Calculated properties

HSE06 run on tetragonal copper mercury bromide (Cu2HgBr4) (I-42m) finished: calculated E_g (direct) = 1.51 eV
HSE06 run on trigonal Ca2SBr2 (P-3m1) finished: calculated E_g (direct) = 5.34 eV, calculated E_g^SOC = 4.56 eV
HSE06 run on Na2MgGeTe4 (I-4) finished: calculated E_g (direct) = 2.18 eV
HSE06 run on CdAs2 (I4122) finished: calculated E_g (direct) = 1.49 eV
HSE06 run on cubic potassium aluminum fluoride (K3AlF6) (Fm-3m) finished: calculated E_g (direct) = 8.84 eV
HSE06 run on trigonal barium magnesium nitride (BaMg2N2) (P-3m1) finished: calculated E_g (direct) = 2.28 eV
HSE06 run on Na2CoGaO4 (P21) finished: calculated E_g (direct) = 3.32 eV, mass density = 3.71 g/cm^3, E_hull (compound itself excluded from the hull) = 37 meV per atom
HSE06 run on orthorhombic BaH4Se3 (Pmc2_1) finished: calculated E_g (direct) = 4.04 eV
HSE06 run on tetragonal ordered Sn0.5Ge0.5O2 (P-42_1m) finished: calculated E_g (direct) = 2.99 eV
HSE06 run on tetragonal K2SiN2 (I-42d) finished: calculated E_g (direct) = 1.39 eV
r2SCAN+U run on monoclinic calcium iron oxide (Ca2Fe7O11) (C2/m) finished: calculated E_g (direct) = 0.80 eV
HSE06 run on SrV4O9 (P4/n) finished: calculated E_g (direct) = 4.02 eV, mass density = 3.80 g/cm^3, E_hull (compound itself excluded from the hull) = 0 meV per atom